initially clean Al(100) after adsorption of 3.1 F atoms per nm², reaction F(g) → F(surface), 1.27 nm² cell
functional: RPBE//r²SCAN+rVV10
remark: r2SCAN+rVV10 missed its lab check; a rebuilt layer, which a real surface needn't reach
mean reaction energy (from zero up to this coverage): -5.11 eV

germanium (100) surface, initially bare with p(2×2) buckled dimers, with 0.8 × 10¹⁴ O atoms/cm² adsorbed, reaction 1/2 O2(g) → O(surface), 1.28 nm² cell
functional: r²SCAN+rVV10
remark: this method missed its lab check on metals; a rebuilt layer, which a real surface needn't reach
mean reaction energy (from zero up to this coverage): -2.50 eV

O-precovered Mo(110) (θ_O = 0.5 ML, 2×1, threefold hollows) after F adsorption to a coverage of 7.2 nm⁻², reaction 1/2 F2(g) → F(surface), 1.12 nm² cell
functional: rev-vdW-DF2//r²SCAN+rVV10
remark: r2SCAN+rVV10 missed its lab check; a rebuilt layer, which a real surface needn't reach
mean reaction energy (from zero up to this coverage): -3.72 eV
mean reaction energy (from 3.6 per nm² up to this coverage): -3.64 eV

initially clean W(110) after adsorption of 7.1 Cl atoms per nm², reaction 1/2 Cl2(g) → Cl(surface), 0.85 nm² cell
functional: rev-vdW-DF2//r²SCAN+rVV10
remark: r2SCAN+rVV10 missed its lab check
mean reaction energy (from zero up to this coverage): -2.69 eV
mean reaction energy (from 4.7 per nm² up to this coverage): -2.43 eV

α-cristobalite SiO<sub>2</sub>(101) precovered with 4.9 F/nm², with 0.6 O/nm² each then replaced by 2 F, reaction O(surface) + F2(g) → 2 F(surface) + 1/2 O2(g), 1.63 nm² cell
functional: RPBE//r²SCAN+rVV10
remark: not checked against measurements
mean reaction energy (from zero up to this coverage): -3.67 eV

HBr/wz-ZnO(10-10) adsorption system (4.5 molecules nm⁻², initially bare surface), reaction HBr(g) → HBr(surface, split or whole), 1.34 nm² cell
functional: rev-vdW-DF2//r²SCAN+rVV10
remark: not checked against measurements
mean reaction energy (from zero up to this coverage): -2.24 eV
mean reaction energy (from 3.0 per nm² up to this coverage): -2.11 eV

surface obtained from bare a-InGaZnO<sub>4</sub> by exchanging 1.7 O per nm² for 2 Cl apiece, reaction O(surface) + Cl2(g) → 2 Cl(surface) + 1/2 O2(g), 1.16 nm² cell
functional: rev-vdW-DF2//r²SCAN+rVV10
remark: not checked against measurements; one patch of a glass that a learned potential made
mean reaction energy (from zero up to this coverage): -1.83 eV

initially bare monoclinic HfO2(-111), after replacing 3.1 O per nm² by S, reaction O(surface) + H2S(g) → S(surface) + H2O(g), 1.31 nm² cell
functional: HSE06//r²SCAN+rVV10
remark: not checked against measurements
mean reaction energy (from zero up to this coverage): -0.19 eV
mean reaction energy (from 1.5 per nm² up to this coverage): 0.05 eV

Si<sub>0.5</sub>Ge<sub>0.5</sub>(100)-(2×1), with one H on each dimer atom, after replacing 6.5 H per nm² by I, reaction H(surface) + 1/2 I2(g) → I(surface) + 1/2 H2(g), 1.23 nm² cell
functional: HSE06//r²SCAN+rVV10
remark: r2SCAN+rVV10 missed its lab check on metals; one random arrangement of the alloy
mean reaction energy (from zero up to this coverage): -0.64 eV

initially bare amorphous Al2O3, after adsorbing 7.2 HCl per nm², reaction HCl(g) → HCl(surface, split or whole), 1.11 nm² cell
functional: RPBE//r²SCAN+rVV10
remark: not checked against measurements; a rebuilt layer, which a real surface needn't reach; one patch of a glass that a learned potential made
mean reaction energy (from zero up to this coverage): -0.84 eV
mean reaction energy (from 5.4 per nm² up to this coverage): -0.44 eV

F/ML-MoS<sub>2</sub> at 2.9 F per nm², reaction HF(g) → F(surface) + 1/2 H2(g), 1.40 nm² cell
functional: RPBE//r²SCAN+rVV10
remark: not checked against measurements; a rebuilt layer, which a real surface needn't reach; its electronic state is in doubt
mean reaction energy (from zero up to this coverage): 1.53 eV

clean rutile TiO<sub>2</sub>(110) surface after O → 2 F exchange at 2.6 O sites per nm², reaction O(surface) + 2 HF(g) → 2 F(surface) + H2O(g), 1.15 nm² cell
functional: r²SCAN+rVV10
remark: not checked against measurements; sensitive to the slab's thickness
mean reaction energy (from zero up to this coverage): -1.86 eV
mean reaction energy (from 1.7 per nm² up to this coverage): -1.59 eV